DFT results

Compound  Space group  Case  Theory  Remark  Result
Ca<sub>2</sub>Pd<sub>6</sub>Sb  C2/m  (110) surface, 9.7 Å slab  LDA  -  electronic density of states near the Fermi level (within about 0.2 eV) 0.472 states/eV per atom
ZrFe2Al  Immm  -  HSE  -  calculated band-gap energy 0.00 eV
OsO<sub>2</sub>Cl<sub>2</sub>  -  neutral Os-on-Cl antisite defect in a sheet, calculated in a cell of 20 atoms  HSE12s+SOC  -  electronic density of states near the Fermi level (within about 0.4 eV) 0.285 states/eV per atom
TiRh<sub>5</sub>Zn<sub>2</sub>  I4/mmm  (100) surface, 5.9 Å slab  r²SCAN  -  electronic density of states near the Fermi level (within about 0.2 eV) 1.017 states/eV per atom
PdGeBi  C2/m  (100) surface, 4.4 Å slab  r²SCAN  -  surface energy per unit area 0.44 J/m^2
Li<sub>2</sub>YScSe<sub>4</sub>  P2/m  Pb incorporated on the Sc sublattice, 1 of 4 replaced  HSE  -  calculated widest gap in the density of states around E<sub>F</sub> 1.727 eV; calculated energy of the lowest unoccupied state relative to the highest occupied state 0.000 eV
TiPd<sub>2</sub>  I4/mmm  (001) surface, 4.3 Å slab  MACE-MPA-0 (machine-learned potential)  -  surface energy per unit area 1.44 J/m^2
L12 CoPt<sub>3</sub>  -  Rh incorporated on the Co sublattice, 1 of 8 replaced  SOGGA  -  electronic density of states near the Fermi level (within about 0.4 eV) 1.384 states/eV per atom; degree of spin polarisation around E<sub>F</sub> -39.60 %; maximum site-projected spin moment 2.025 μ_B
ordered FeSi<sub>0.875</sub>Ge<sub>0.125</sub>  R3  -  GGA-PBEsol  -  K<sub>0</sub> 233 GPa
RbKNaSb  F-43m  (110) surface, 8.6 Å slab  r²SCAN  -  calculated direct band gap 0.577 eV
MgAg<sub>2</sub>Cu  I-4m2  (100) surface, 7.9 Å slab  v2-sregTM  -  electronic density of states near the Fermi level (within about 0.2 eV) 0.319 states/eV per atom
ordered In<sub>0.125</sub>Ga<sub>0.75</sub>Al<sub>0.125</sub>N  P-4m2  neutral Ga-site vacancy (site 2 of 2), calculated in a cell of 32 atoms  HSE  doubtful  calculated widest gap in the density of states around E<sub>F</sub> 0.941 eV
Zr<sub>2</sub>IrP  P2<sub>1</sub>/m  (010) surface, 3.8 Å slab  SG4  -  electronic density of states near the Fermi level (within about 0.2 eV) 0.828 states/eV per atom
ordered In<sub>0.25</sub>Ga<sub>0.25</sub>Al<sub>0.5</sub>N  C2/m  neutral Ga-on-In antisite defect, 32 atoms per supercell, pure elements as reference  HSE  doubtful: it includes the strain energy of another functional's geometry  defect formation energy -1.11 eV
strontium tungstate  C2/c  Au incorporated on the W sublattice, 1 of 4 replaced  GGA-PBEsol  -  total magnetic moment per cell 3 μ_B; maximum site-projected spin moment 0.587 μ_B
ordered MgHf<sub>0.5</sub>Ti<sub>1.5</sub>O<sub>5</sub>  Cm  neutral Ti-site vacancy (site 3 of 3), 48 atoms per supercell, pure elements as reference  r²SCAN  -  defect formation energy 14.81 eV